Calculated properties

| Crystal | Space group | Case | Functional | Remark | Result |
|---|---|---|---|---|---|
| Ti3AsO2 | P-3m1 | - | HSE06 | - | calculated band gap 0.00 eV |
| SnSeO | P31, trigonal | - | PBEsol | - | calculated band gap 1.05 eV |
| CsCl-type CsBr | Pm-3m, cubic | under biaxial strain of -2.4% in the (110) plane | vdW-DF2 | - | volume 41.9 A^3/atom |
| BaLaCuS2Se | Cmcm, orthorhombic | under biaxial strain of -1.5% in the (100) plane | r2SCAN | - | ΔE vs. the undeformed cell 3.588 meV atom⁻¹; direction-averaged in-plane stress σip (positive for tension) -1.384 GPa |
| KCaTi2O6 | P4/mmm | - | LDA | doubtful: it includes the strain energy of another functional's geometry | heat of formation -3.17 eV per atom |
| HfTi4MoSi4 | P4/m, tetragonal | uniaxial strain ε = +1.2% along [110] | r2SCAN | - | calculated band gap 0.00 eV |
| Y6FeO12 | R-3, rhombohedral | - | HSE06 | - | calculated band gap 0.00 eV |
| Mn2B | Fddd | - | PBEsol | - | DOS within ~0.4 eV of EF 0.973 states/eV per atom |